First-principles data

Crystal, Space group, Case, Functional, Remark, E_surf [J/m2], lab value
bcc Fe, Im-3m, "(001)-oriented surface, 4.2 Å thick layer", MEAM (force field), -, 2.53, "Fe (bcc, Im-3m): mean surface energy 2.1 J/m²"
TaTiSi₄, Pmma, "(100)-oriented surface, 5.3 Å thick layer", LDA, -, 1.83, -
Sn₄Cu₃Co, P-3m1, "(10-10)-oriented surface, 10.4 Å thick layer", SevenNet-l3i5 (machine-learned potential), -, 0.74, -
CoGa2, P4/mmm, "(001) surface, 17.1 Å film", PBE, -, 1.10, -
zinc-blende FeN, -, "(110)-oriented surface, 6.0 Å thick layer", r²SCAN, doubtful: it includes the strain energy of another functional's geometry, 1.73, -
dhcp Co, P63/mmc, "(0001) surface, 10.1 Å film", PBE, -, 2.09, "Co (Fm-3m): mean surface energy 2.282 J/m² (high temperature, near melting point)"
L10 NiFe, P4/mmm, "(110) surface, 8.7 Å film", WC, doubtful: it includes the strain energy of another functional's geometry, 2.74, -
Zr₂HfS₆, P-3m1, "(11-20)-oriented surface, 4.7 Å thick layer", r²SCAN, -, -0.06, -
ordered ZnS₀.₅Se₀.₅, R3m, "(11-20)-oriented surface, 5.8 Å thick layer", RPBE, doubtful: it includes the strain energy of another functional's geometry, 0.23, -
TiGeSi, Fdd2, "(110)-oriented surface, 10.6 Å thick layer", optB86b-vdW, doubtful: it includes the strain energy of another functional's geometry, 1.85, -
BaSeS₃, P2₁/m, "(001)-oriented surface, 6.8 Å thick layer", PBEsol, -, 0.18, -
ordered Sn₀.₅Si₀.₅O₂, C222₁, "(110)-oriented surface, 5.1 Å thick layer", MACE-MPA-0 (machine-learned potential), -, 0.36, -
tetragonal PdF₂, -, "(100)-oriented surface, 4.8 Å thick layer", PBEsol, -, 0.51, -
Ga3Al2Sb5, R3m, "(11-20) surface, 6.5 Å film", PBEsol, -, 0.60, -
AlLuO₃, R3c, "(11-20)-oriented surface, 7.9 Å thick layer", MACE-MPA-0 (machine-learned potential), -, 1.22, -
beta-V₂Mn₂O₇, -, "(110)-oriented surface, 5.1 Å thick layer", r²SCAN, doubtful: it includes the strain energy of another functional's geometry, 0.64, -